Relaxed structures from a DFT study of N on O's site near the interface of Al2O3 on Al0.25Ga0.75N(0001)

They can include metastable forms and reference structures, such as a clean host or a free molecule. Learned potentials proposed many of the starting structures, and made any amorphous part.

A periodic cell (Al71Ga56H4N76O78, charge +4, net moment 1 μB), relaxed in HSE06:
285
Lattice="11.4785 0 0 -0.4415 11.47 0 -0.3357 -0.4538 23.5157" pbc="T T T"
N 3.463 0.87 0.035
N 5.538 3.175 0.035
N 7.798 5.488 0.062
N 0.775 10.076 0.078
N 0.337 1.674 0.215
N 8.699 2.398 0.171
N 2.494 4.003 0.152
N 10.919 4.791 0.162
N 4.678 6.289 0.21
N 6.882 8.589 0.182
N 6.512 0.157 0.326
N 1.705 7.074 0.302
N 9.999 7.838 0.345
N 3.91 9.316 0.262
N 9.09 10.916 0.344
Al 5.15 1.442 0.744
Ga 2.161 2.172 0.747
Ga 7.322 3.71 0.706
Ga 10.459 2.988 0.779
Ga 4.289 4.462 0.789
Ga 1.196 5.256 0.848
Ga 9.532 5.995 0.837
Ga 6.506 6.764 0.793
Ga 2.538 10.612 0.79
Ga 10.935 11.332 0.826
Al 8.259 0.712 0.9
Al 3.455 7.566 0.876
Ga 0.323 8.339 0.872
Ga 8.631 9.092 0.92
Al 5.634 9.831 0.872
N 5.172 1.38 2.68
N 2.159 2.154 2.714
N 10.519 2.952 2.722
N 7.394 3.715 2.694
N 4.319 4.479 2.737
N 6.519 6.785 2.745
N 2.553 10.65 2.741
N 8.239 0.666 2.772
N 1.24 5.289 2.787
N 9.604 5.999 2.783
N 3.401 7.546 2.756
N 0.389 8.289 2.809
N 8.718 9.075 2.831
N 5.655 9.874 2.756
N 10.95 11.353 2.763
Al 6.504 0.164 3.345
Al 3.449 0.915 3.347
Ga 8.737 2.457 3.348
Ga 5.638 3.176 3.325
Ga 0.374 1.678 3.358
Ga 2.556 3.959 3.352
Ga 10.951 4.73 3.387
Ga 7.826 5.489 3.369
Ga 4.754 6.269 3.37
Al 1.687 7.032 3.388
Ga 10.066 7.794 3.393
Ga 6.949 8.565 3.415
Ga 3.873 9.35 3.366
Ga 0.812 10.098 3.404
Ga 9.165 10.874 3.397
N 6.549 0.147 5.25
N 3.439 0.875 5.268
N 0.355 1.694 5.317
N 8.814 2.447 5.305
N 5.672 3.188 5.284
N 2.585 3.954 5.305
N 7.839 5.521 5.332
N 4.825 6.291 5.337
N 1.706 7.017 5.287
N 3.877 9.362 5.324
N 10.966 4.683 5.351
N 10.067 7.819 5.356
N 7.015 8.539 5.37
N 0.862 10.102 5.351
N 9.204 10.812 5.354
Ga -0.052 -0.108 5.943
Ga 8.316 0.653 5.906
Ga 5.213 1.401 5.896
Ga 2.139 2.173 5.937
Al 10.539 2.924 5.916
Ga 7.447 3.694 5.888
Ga 4.356 4.478 5.893
Ga 1.273 5.234 5.929
Ga 9.645 6 5.903
Al 6.563 6.789 5.912
Ga 3.464 7.561 5.928
Ga 0.394 8.305 5.924
Al 8.759 9.064 5.928
Ga 5.669 9.843 5.923
Al 2.589 10.609 5.922
N 10.56 2.858 7.829
N 7.498 3.646 7.846
N 6.594 6.788 7.824
N 8.789 9.071 7.849
N 2.632 10.581 7.832
N 0.007 -0.087 7.91
N 8.341 0.668 7.871
N 5.232 1.41 7.858
N 2.135 2.213 7.935
N 4.34 4.461 7.854
N 1.343 5.205 7.917
N 9.696 5.975 7.868
N 3.497 7.596 7.909
N 0.432 8.284 7.889
N 5.654 9.839 7.896
Al 8.814 2.402 8.421
Ga 5.699 3.195 8.422
Ga 11.022 4.655 8.408
Ga 7.899 5.457 8.367
Ga 4.817 6.259 8.395
Ga 10.134 7.786 8.425
Ga 6.573 0.16 8.498
Ga 3.472 0.894 8.483
Al 0.406 1.657 8.486
Al 2.643 3.954 8.486
Ga 1.748 7.013 8.514
Ga 7.011 8.593 8.462
Al 3.922 9.363 8.474
Ga 0.878 10.069 8.51
Ga 9.255 10.871 8.463
N 8.864 2.403 10.318
N 7.907 5.449 10.332
N 4.878 6.236 10.346
N 0.412 1.655 10.441
N 5.709 3.231 10.382
N 11.021 4.613 10.381
N 10.171 7.744 10.396
N 3.937 9.409 10.387
N 9.3 10.852 10.418
N 6.556 0.164 10.472
N 3.475 0.867 10.469
N 2.737 3.981 10.456
N 7.007 8.637 10.534
N 0.929 10.018 10.498
N 1.802 6.983 10.562
Ga 9.699 5.94 10.768
Ga 6.645 6.778 10.831
Ga 7.517 3.634 10.891
Ga 3.626 7.594 10.928
Ga 8.876 9.079 10.94
Ga 5.232 1.474 11
Ga 2.19 2.187 10.978
Al 10.548 2.868 10.959
Al 4.503 4.517 10.979
Ga 1.297 5.163 10.972
Ga 0.029 -0.17 11.089
Ga 8.372 0.636 11.069
Ga 0.44 8.236 11.112
Al 5.64 9.916 11.063
Al 2.626 10.594 11.102
H 8.41 0.6 12.614
O 9.469 5.669 12.686
O 4.357 7.562 12.671
O 10.538 2.817 12.79
O 7.526 3.339 12.776
O 4.972 4.765 12.761
O 7.556 6.828 12.797
O 9.351 9.049 12.784
O 5.339 10.049 12.826
O 4.907 2.021 12.857
O 0.908 4.979 12.874
O 2.632 10.833 12.897
O -0.128 10.915 12.948
O 2.032 2.374 12.954
O 0.333 7.933 13.087
N 8.345 5.79 13.296
Al 0.627 3.321 13.549
Al 5.877 3.377 13.628
Al 4.317 6.127 13.697
Al 8.992 2.938 13.774
Al 0.998 6.455 13.831
Al 8.347 8.115 13.776
Al 10.844 9.424 13.819
Al 3.493 2.192 13.94
Al 5.237 8.577 13.89
Al 4.14 10.934 13.921
Al 1.686 -0.173 14.143
O 2.715 6.3 14.407
O 8.806 1.396 14.665
O 6.986 8.816 14.662
O 5.362 6.947 14.823
O 5.641 0.514 14.907
O 3.233 0.701 14.93
O 4.261 3.511 14.879
O 9.686 4.16 14.936
O 9.367 7.403 15.036
O 4.146 9.456 14.985
O 0.516 0.86 15.086
O 6.907 3.064 15.132
O 0.749 9.777 15.077
O 9.492 10.197 15.098
Al 8.874 5.687 15.231
Al 10.242 0.474 15.264
O 0.775 3.378 15.293
Al 7.157 1.194 15.48
O 0.548 6.085 15.565
Al 7.982 9.715 15.914
Al -0.363 4.566 16.102
O 7.321 5.699 16.068
Al 2.241 6.376 16.133
Al 6.472 7.296 16.171
Al 4.579 0.845 16.422
O 7.738 -0.301 16.478
Al 0.57 1.96 16.596
Al 4.081 3.882 16.621
Al 7.051 3.979 16.643
O 2.329 8.082 16.647
Al 3.877 9.09 16.693
Al 0.892 9.216 16.733
O 10.344 1.288 16.8
O 9.804 5.746 16.866
O 7.891 8.261 16.939
Al 9.547 7.518 17.02
O 6.22 1.542 17.077
O 2.964 5.166 17.139
O 3.722 2.259 17.176
O 5.182 7.95 17.234
O 10.739 8.786 17.282
O 3.951 10.76 17.345
O -0.204 3.467 17.501
O 5.577 4.347 17.462
O 8.486 3.709 17.629
Al 7.131 0.41 18.018
O 1.473 1.365 18.04
Al 9.625 2.395 17.96
O 1.48 9.851 18.303
Al 8.992 5.252 18.617
O 8.484 1.187 18.694
Al 3.205 2.246 18.898
O 9.59 7.148 18.861
Al 4.953 7.605 18.993
Al 10.227 9.295 19
Al 1.482 -0.053 19.132
O 3.629 8.783 19.137
O 5.866 10.782 19.118
O 2.049 3.649 19.177
O 1.492 6.598 19.179
O 8.618 10.058 19.157
O -0.68 10.976 19.184
Al 0.235 3.438 19.349
Al 5.696 4.56 19.31
Al 2.75 5.296 19.281
O 4.454 5.948 19.272
Al 4.049 10.621 19.279
O 10.583 4.894 19.429
O 3.325 0.529 19.507
O 10.559 2.113 19.472
Al 1.835 8.407 19.481
Al 9.824 0.453 19.609
O 4.688 3.123 19.649
O 7.428 5.101 19.553
Al -0.32 6.615 19.735
Al 7.06 9.64 19.735
O 6.415 8.055 19.77
O 0.033 8.451 19.928
O 1.524 -0.371 21.029
O 6.679 2.038 21.235
O 0.491 3.603 21.21
O 2.917 5.102 21.182
O 3.914 10.509 21.189
O 9.253 0.541 21.306
O 5.701 4.719 21.343
O 1.989 8.557 21.296
O 3.279 2.196 21.462
Al 5.15 2.8 21.502
O 8.896 3.788 21.475
O 10.718 6.291 21.461
O 4.748 7.569 21.543
O 7.204 9.677 21.491
Al 3.102 0.366 21.598
Al 7.534 5.048 21.559
O 7.946 6.847 21.585
O 9.968 9.199 21.615
Al 0.423 9.511 21.668
Al 8.289 2.055 21.806
Al 2.166 3.582 21.803
Al 10.538 4.473 21.803
Al 6.564 8.004 21.766
Al 4.369 5.835 21.878
Al 3.59 8.913 21.93
Al 9.545 7.47 22.049
Al 8.706 10.405 22.051
H -0.005 1.194 22.712
H 6.211 -0.32 22.819
H 1.348 6.635 22.799

A periodic cell (Al71Ga56H4N76O78, charge +3, net moment 2 μB), relaxed in HSE06:
285
Lattice="11.4785 0 0 -0.4415 11.47 0 -0.3357 -0.4538 23.5157" pbc="T T T"
N 3.471 0.869 0.034
N 5.544 3.173 0.035
N 2.501 3.998 0.141
N 7.803 5.486 0.063
N 0.778 10.075 0.076
N 0.341 1.675 0.212
N 8.706 2.398 0.172
N 10.925 4.787 0.159
N 4.682 6.283 0.207
N 6.891 8.588 0.182
N 6.518 0.159 0.322
N 1.711 7.074 0.299
N 10.006 7.837 0.344
N 3.92 9.317 0.258
N 9.092 10.915 0.335
Al 5.155 1.443 0.743
Ga 2.167 2.17 0.742
Ga 7.327 3.709 0.706
Ga 10.464 2.99 0.78
Ga 4.293 4.46 0.785
Ga 1.203 5.253 0.84
Ga 9.539 5.994 0.833
Ga 6.51 6.764 0.789
Ga 2.546 10.611 0.784
Ga 10.938 11.333 0.817
Al 8.265 0.713 0.895
Al 3.463 7.567 0.868
Ga 0.329 8.339 0.87
Ga 8.637 9.092 0.915
Al 5.641 9.833 0.867
N 5.177 1.389 2.679
N 2.162 2.161 2.71
N 10.522 2.96 2.725
N 7.398 3.722 2.692
N 4.323 4.484 2.733
N 6.523 6.791 2.74
N 3.405 7.553 2.747
N 2.557 10.659 2.735
N 8.244 0.676 2.766
N 1.244 5.294 2.782
N 9.61 6.005 2.778
N 0.394 8.297 2.805
N 8.725 9.084 2.826
N 5.66 9.884 2.75
N 10.954 11.362 2.754
Al 6.509 0.175 3.341
Al 3.453 0.923 3.344
Ga 5.643 3.186 3.328
Ga 0.379 1.685 3.358
Ga 8.738 2.466 3.352
Ga 2.561 3.965 3.352
Ga 10.954 4.739 3.39
Ga 7.832 5.497 3.367
Ga 4.757 6.276 3.364
Al 1.692 7.04 3.382
Ga 10.071 7.8 3.39
Ga 6.953 8.574 3.407
Ga 3.876 9.357 3.358
Ga 0.815 10.108 3.4
Ga 9.171 10.885 3.392
N 6.553 0.17 5.243
N 3.442 0.891 5.264
N 0.357 1.709 5.316
N 8.813 2.466 5.308
N 5.678 3.209 5.286
N 2.59 3.967 5.303
N 7.845 5.538 5.325
N 4.827 6.306 5.324
N 1.709 7.031 5.278
N 10.072 7.83 5.349
N 3.874 9.376 5.311
N 0.863 10.12 5.345
N 9.208 10.835 5.343
N 10.965 4.699 5.356
N 7.019 8.556 5.357
Ga -0.051 -0.094 5.95
Ga 8.321 0.671 5.911
Ga 5.216 1.422 5.896
Ga 2.141 2.188 5.941
Al 10.54 2.936 5.919
Ga 7.451 3.72 5.903
Ga 4.36 4.498 5.9
Ga 1.278 5.249 5.926
Ga 9.642 6.017 5.917
Al 6.564 6.804 5.903
Ga 3.468 7.575 5.925
Ga 0.398 8.321 5.92
Al 8.766 9.085 5.912
Ga 5.667 9.862 5.909
Al 2.591 10.625 5.919
N 10.56 2.871 7.83
N 6.592 6.811 7.798
N 8.806 9.105 7.813
N 2.633 10.604 7.826
N 0.009 -0.069 7.916
N 8.346 0.697 7.875
N 5.233 1.443 7.854
N 2.134 2.232 7.937
N 7.502 3.69 7.863
N 4.343 4.49 7.857
N 1.346 5.223 7.905
N 9.691 6.001 7.892
N 3.495 7.614 7.895
N 0.438 8.308 7.877
N 5.648 9.871 7.863
Al 8.811 2.434 8.436
Ga 5.703 3.226 8.435
Ga 11.03 4.667 8.396
Ga 7.876 5.51 8.415
Ga 4.828 6.295 8.417
Ga 10.137 7.832 8.418
Ga 7.022 8.622 8.426
Ga 6.571 0.183 8.486
Ga 3.477 0.914 8.486
Al 0.407 1.673 8.5
Al 2.647 3.976 8.489
Ga 1.746 7.033 8.512
Al 3.925 9.379 8.463
Ga 0.885 10.088 8.518
Ga 9.255 10.888 8.479
N 8.854 2.451 10.331
N 5.718 3.271 10.388
N 2.738 4 10.449
N 11.028 4.623 10.365
N 7.897 5.539 10.402
N 4.88 6.279 10.351
N 10.175 7.792 10.388
N 7.028 8.711 10.377
N 3.941 9.42 10.369
N 9.3 10.876 10.442
N 6.554 0.2 10.452
N 3.481 0.887 10.469
N 0.409 1.67 10.458
N 1.776 6.997 10.536
N 0.942 10.037 10.503
Ga 9.724 5.976 10.676
Ga 7.517 3.705 10.922
Ga 3.595 7.605 10.941
Ga 5.239 1.507 11.002
Ga 2.196 2.207 10.984
Al 10.544 2.889 10.972
Al 4.503 4.559 10.982
Ga 1.299 5.18 10.973
Ga 6.609 6.899 10.964
Ga 8.841 9.099 10.969
Al 5.674 9.923 10.994
Ga 0.033 -0.169 11.113
Ga 8.362 0.67 11.064
Ga 0.439 8.255 11.134
Al 2.645 10.606 11.102
H 8.372 0.663 12.608
O 9.742 5.769 12.693
O 4.069 7.535 12.726
O 6.753 7.459 12.742
O 4.928 2.036 12.848
O 10.524 2.848 12.807
O 7.532 3.434 12.808
O 4.92 4.76 12.761
O 9.254 8.923 12.822
O 5.416 9.974 12.754
O 0.918 4.965 12.873
O 2.671 10.829 12.907
O 2.046 2.366 12.952
O -0.145 10.839 12.959
O 0.317 7.908 13.103
N 8.673 5.891 13.292
Al 0.643 3.307 13.554
Al 5.856 3.406 13.637
Al 4.234 6.096 13.719
Al 8.176 7.89 13.694
Al 5.397 8.383 13.702
Al 8.971 2.949 13.805
Al 3.511 2.132 13.94
Al 0.985 6.433 13.856
Al 10.751 9.362 13.854
Al 4.232 10.776 13.857
Al 1.681 -0.226 14.165
O 2.66 6.183 14.474
O 8.793 1.388 14.659
O 6.983 8.691 14.828
O 5.611 0.458 14.852
O 4.268 3.47 14.884
O 5.288 6.837 14.866
O 4.252 9.33 14.885
O 3.175 0.703 14.979
O 9.689 4.163 14.975
O 0.496 0.847 15.063
O 6.904 3.032 15.133
O 9.357 7.446 15.096
O 0.744 9.743 15.103
O 9.512 10.194 15.104
Al 10.227 0.463 15.26
O 0.776 3.363 15.302
Al 8.944 5.722 15.298
Al 7.126 1.14 15.452
O 0.515 6.072 15.604
Al 8.031 9.642 15.924
O 7.346 5.705 16.016
Al -0.349 4.54 16.129
Al 6.471 7.326 16.121
Al 2.224 6.335 16.176
Al 4.529 0.787 16.381
O 7.321 11.124 16.44
Al 0.574 1.931 16.587
Al 4.096 3.851 16.621
Al 7.074 4.003 16.605
O 2.35 8.053 16.647
Al 3.923 9.03 16.566
O 10.342 1.284 16.793
Al 0.916 9.193 16.756
O 9.817 5.743 16.927
O 6.178 1.449 17.039
O 7.915 8.254 17.05
Al 9.551 7.524 17.069
O 3.727 2.234 17.184
O 2.959 5.121 17.187
O 5.194 7.938 17.237
O 10.765 8.77 17.327
O 3.924 10.678 17.291
O -0.193 3.446 17.519
O 5.602 4.326 17.451
O 8.484 3.703 17.63
Al 7.13 0.351 17.97
O 1.464 1.334 18.037
Al 9.607 2.372 17.956
O 1.498 9.822 18.334
Al 9.006 5.236 18.64
O 8.466 1.152 18.668
Al 3.225 2.223 18.899
O 9.615 7.14 18.917
Al 4.964 7.585 18.975
Al 10.241 9.274 19.038
Al 1.49 -0.076 19.135
O 5.861 10.729 19.078
O 2.053 3.609 19.208
O 1.501 6.575 19.185
O 3.64 8.741 19.206
O 8.631 10.053 19.192
Al 4.04 10.571 19.237
O -0.673 10.961 19.206
Al 5.712 4.546 19.297
Al 2.764 5.263 19.259
O 4.469 5.927 19.274
Al 0.235 3.398 19.356
O 3.341 0.501 19.486
O 10.531 2.094 19.473
O 10.593 4.869 19.463
Al 1.855 8.382 19.506
Al 9.808 0.425 19.6
O 4.702 3.113 19.646
O 7.44 5.087 19.565
Al 7.061 9.605 19.716
Al -0.299 6.597 19.756
O 6.419 8.02 19.782
O 0.056 8.437 19.964
O 1.543 -0.384 21.033
O 6.685 2.026 21.241
O 0.49 3.561 21.221
O 2.925 5.085 21.176
O 3.928 10.502 21.185
O 9.248 0.534 21.304
O 5.708 4.704 21.348
O 1.998 8.537 21.324
O 3.295 2.177 21.454
Al 5.16 2.794 21.498
O 8.898 3.778 21.48
O 10.737 6.278 21.481
O 7.197 9.665 21.48
Al 3.123 0.348 21.592
Al 7.538 5.038 21.562
O 7.956 6.835 21.592
O 4.761 7.551 21.565
O 9.967 9.19 21.613
Al 0.436 9.498 21.668
Al 8.296 2.045 21.806
Al 2.175 3.563 21.787
Al 10.544 4.459 21.795
Al 6.569 7.991 21.762
Al 4.374 5.822 21.872
Al 3.608 8.905 21.919
Al 9.554 7.461 22.047
Al 8.698 10.394 22.039
H -0.003 1.201 22.709
H 6.213 -0.317 22.814
H 1.352 6.637 22.796

A periodic cell (Al71Ga56H4N76O78, charge +3), relaxed in HSE06:
285
Lattice="11.4785 0 0 -0.4415 11.47 0 -0.3357 -0.4538 23.5157" pbc="T T T"
N 3.471 0.867 0.034
N 5.544 3.172 0.035
N 2.501 3.998 0.141
N 7.803 5.485 0.064
N 0.779 10.074 0.076
N 0.342 1.675 0.212
N 8.706 2.397 0.172
N 10.925 4.787 0.159
N 4.683 6.283 0.208
N 6.891 8.588 0.183
N 6.518 0.158 0.322
N 1.711 7.073 0.299
N 10.006 7.836 0.345
N 3.92 9.317 0.259
N 9.093 10.915 0.336
Al 5.155 1.443 0.743
Ga 2.167 2.169 0.741
Ga 7.327 3.708 0.706
Ga 10.464 2.99 0.78
Ga 4.293 4.46 0.785
Ga 1.203 5.252 0.84
Ga 9.539 5.994 0.833
Ga 6.51 6.763 0.79
Ga 2.546 10.61 0.784
Ga 10.938 11.332 0.817
Al 8.265 0.712 0.895
Al 3.463 7.567 0.868
Ga 0.33 8.339 0.87
Ga 8.638 9.092 0.916
Al 5.642 9.832 0.867
N 5.176 1.391 2.679
N 2.162 2.162 2.709
N 10.521 2.961 2.724
N 7.397 3.723 2.692
N 4.322 4.486 2.733
N 6.523 6.793 2.741
N 3.404 7.554 2.748
N 2.556 10.66 2.735
N 8.244 0.677 2.767
N 1.243 5.296 2.782
N 9.609 6.006 2.779
N 0.393 8.298 2.805
N 8.725 9.085 2.827
N 5.659 9.886 2.751
N 10.953 11.363 2.755
Al 6.508 0.176 3.341
Al 3.452 0.925 3.344
Ga 5.642 3.188 3.328
Ga 0.378 1.687 3.358
Ga 8.738 2.468 3.352
Ga 2.56 3.967 3.352
Ga 10.954 4.74 3.39
Ga 7.831 5.499 3.367
Ga 4.757 6.277 3.364
Al 1.691 7.041 3.382
Ga 10.071 7.801 3.39
Ga 6.953 8.575 3.407
Ga 3.875 9.358 3.358
Ga 0.815 10.109 3.4
Ga 9.17 10.887 3.392
N 6.552 0.174 5.242
N 3.441 0.894 5.264
N 0.356 1.713 5.316
N 8.812 2.47 5.308
N 5.677 3.212 5.286
N 2.588 3.97 5.303
N 7.843 5.541 5.325
N 4.825 6.309 5.325
N 1.706 7.034 5.278
N 10.07 7.833 5.348
N 3.873 9.379 5.31
N 0.862 10.122 5.345
N 9.207 10.839 5.343
N 10.963 4.702 5.356
N 7.017 8.56 5.357
Ga -0.051 -0.09 5.948
Ga 8.319 0.675 5.91
Ga 5.215 1.426 5.896
Ga 2.14 2.191 5.941
Al 10.539 2.941 5.921
Ga 7.45 3.724 5.904
Ga 4.359 4.501 5.9
Ga 1.276 5.252 5.928
Ga 9.641 6.021 5.917
Al 6.562 6.808 5.903
Ga 3.465 7.578 5.924
Ga 0.396 8.324 5.921
Al 8.765 9.089 5.912
Ga 5.665 9.866 5.908
Al 2.59 10.628 5.919
N 10.558 2.877 7.832
N 6.589 6.816 7.798
N 8.805 9.111 7.814
N 2.631 10.609 7.826
N 0.009 -0.064 7.914
N 8.344 0.705 7.875
N 5.231 1.449 7.854
N 2.134 2.237 7.936
N 7.501 3.696 7.864
N 4.34 4.493 7.858
N 1.341 5.227 7.907
N 9.689 6.007 7.89
N 3.49 7.618 7.894
N 0.434 8.312 7.88
N 5.644 9.876 7.861
Al 8.808 2.442 8.438
Ga 5.702 3.232 8.436
Ga 11.024 4.674 8.403
Ga 7.877 5.516 8.414
Ga 4.823 6.299 8.413
Ga 10.134 7.834 8.421
Ga 7.019 8.628 8.421
Ga 6.568 0.188 8.485
Ga 3.475 0.919 8.487
Al 0.406 1.678 8.498
Al 2.644 3.981 8.49
Ga 1.742 7.037 8.513
Al 3.922 9.382 8.462
Ga 0.883 10.092 8.518
Ga 9.254 10.898 8.475
N 8.851 2.463 10.335
N 4.87 6.283 10.346
N 5.718 3.277 10.392
N 11.019 4.631 10.371
N 7.893 5.549 10.398
N 10.169 7.803 10.396
N 7.026 8.72 10.373
N 3.937 9.423 10.368
N 9.3 10.895 10.436
N 6.551 0.205 10.45
N 3.482 0.892 10.47
N 0.412 1.674 10.453
N 2.732 4.008 10.452
N 1.768 7.001 10.539
N 0.94 10.042 10.503
Ga 9.719 5.993 10.701
Ga 7.516 3.718 10.927
Ga 6.598 6.905 10.945
Ga 3.588 7.608 10.943
Ga 5.239 1.512 11.004
Ga 2.196 2.212 10.985
Al 10.547 2.89 10.974
Al 4.499 4.564 10.982
Ga 1.29 5.185 10.977
Ga 8.838 9.121 10.957
Al 5.671 9.927 10.99
Ga 0.033 -0.161 11.114
Ga 8.358 0.681 11.06
Ga 0.435 8.262 11.135
Al 2.645 10.611 11.102
H 8.353 0.688 12.605
O 9.596 5.523 12.661
O 6.718 7.434 12.727
O 4.043 7.534 12.731
O 5.415 9.968 12.75
O 10.544 2.808 12.807
O 7.547 3.494 12.828
O 4.914 4.761 12.76
O 9.236 8.988 12.811
O 4.94 2.042 12.851
O 0.882 4.972 12.882
O 2.675 10.829 12.906
O 2.056 2.377 12.951
O -0.136 10.841 12.957
O 0.281 7.89 13.105
N 8.839 6.097 13.416
Al 0.646 3.301 13.561
Al 5.86 3.417 13.643
Al 8.169 7.894 13.625
Al 4.227 6.093 13.718
Al 5.39 8.374 13.696
Al 8.994 2.951 13.798
Al 3.518 2.135 13.94
Al 0.986 6.435 13.869
Al 10.742 9.371 13.853
Al 4.236 10.771 13.855
Al 1.685 -0.226 14.165
O 2.656 6.172 14.479
O 8.794 1.386 14.652
O 5.612 0.453 14.849
O 6.992 8.675 14.803
O 4.268 3.475 14.886
O 5.283 6.831 14.865
O 4.256 9.326 14.884
O 3.178 0.706 14.978
O 9.704 4.126 14.997
O 0.5 0.847 15.061
O 6.895 3.024 15.139
O 9.375 7.434 15.072
O 0.751 9.74 15.098
O 9.523 10.195 15.105
Al 10.229 0.466 15.257
O 0.797 3.361 15.309
Al 8.937 5.684 15.309
Al 7.129 1.136 15.445
O 0.516 6.071 15.616
Al 8.035 9.631 15.899
O 7.34 5.691 16.031
Al -0.341 4.529 16.132
Al 6.48 7.316 16.107
Al 2.226 6.33 16.184
Al 4.533 0.783 16.38
O 7.321 11.109 16.427
Al 0.581 1.926 16.588
Al 4.095 3.847 16.624
Al 7.067 3.986 16.615
O 2.358 8.049 16.645
Al 3.932 9.025 16.565
O 10.347 1.281 16.791
Al 0.924 9.19 16.751
O 9.817 5.731 16.929
O 6.184 1.44 17.037
O 7.933 8.24 17.022
Al 9.567 7.511 17.067
O 3.731 2.229 17.186
O 2.96 5.117 17.195
O 5.208 7.936 17.232
O 10.775 8.761 17.322
O 3.928 10.674 17.289
O -0.188 3.44 17.523
O 5.598 4.316 17.46
O 8.482 3.694 17.637
Al 7.136 0.335 17.96
O 1.468 1.33 18.039
Al 9.609 2.365 17.955
O 1.502 9.818 18.332
Al 9.005 5.228 18.642
O 8.471 1.139 18.661
Al 3.227 2.218 18.901
O 9.62 7.137 18.914
Al 4.97 7.582 18.969
Al 10.244 9.268 19.032
Al 1.492 -0.081 19.134
O 5.865 10.723 19.075
O 2.054 3.605 19.212
O 1.502 6.571 19.185
O 3.645 8.736 19.201
O 8.633 10.043 19.19
Al 4.044 10.567 19.235
O -0.672 10.955 19.202
Al 5.711 4.543 19.302
Al 2.766 5.259 19.26
O 4.471 5.926 19.276
Al 0.235 3.393 19.359
O 3.345 0.497 19.487
O 10.531 2.089 19.474
O 10.593 4.865 19.466
Al 1.859 8.378 19.504
Al 9.81 0.418 19.598
O 7.44 5.084 19.569
O 4.701 3.11 19.651
Al 7.063 9.602 19.719
Al -0.297 6.593 19.757
O 6.422 8.016 19.782
O 0.058 8.434 19.964
O 1.544 -0.387 21.032
O 6.685 2.023 21.243
O 0.49 3.558 21.222
O 2.925 5.083 21.177
O 3.931 10.498 21.185
O 9.248 0.53 21.303
O 5.709 4.702 21.35
O 2.001 8.534 21.322
O 3.294 2.174 21.456
Al 5.16 2.791 21.5
O 8.899 3.776 21.481
O 10.738 6.276 21.481
O 7.198 9.663 21.482
Al 3.125 0.345 21.59
Al 7.539 5.036 21.563
O 7.957 6.833 21.593
O 4.763 7.55 21.567
O 9.969 9.188 21.615
Al 0.437 9.495 21.667
Al 8.297 2.043 21.806
Al 2.175 3.561 21.786
Al 10.545 4.457 21.795
Al 6.57 7.989 21.763
Al 4.374 5.82 21.872
Al 3.61 8.902 21.92
Al 9.555 7.459 22.048
Al 8.7 10.391 22.04
H -0.003 1.201 22.709
H 6.214 -0.317 22.815
H 1.353 6.637 22.796
